Simulation summary

low-density non-crystalline InGaZnO4 (mass density 4.75 g/cm³), O atom (neighbours Ga at 1.81 Å (which has 4 O), Zn at 1.98 Å (4 O), In at 2.14 Å (5 O); 3.23 Å from the defect) at an O vacancy holding one H (charge -1; as H on metal; the missing O was bonded to 2 In and 1 Ga; nearest metals Ga at 1.6 Å, In at 2.3 Å, Ga at 3.3 Å, In at 3.6 Å and In at 3.7 Å)
functional: r2SCAN
remark: such values missed their lab check; a learned potential made the glass; metals trap two of the electrons, and in HSE06 such forms are almost never as stable as charge +1; the sign means little, as η is near 1
C_Q(¹⁷O): 4.77 MHz
asymmetry ηQ of the quadrupole coupling tensor: 0.94